First-principles data

[PBE] TiSe2, isolated sheet: work function = 5.4 eV
[rev-vdW-DF2] Ge4SSeTe2 in Pm, monoclinic: energy of formation = -0.2 eV per atom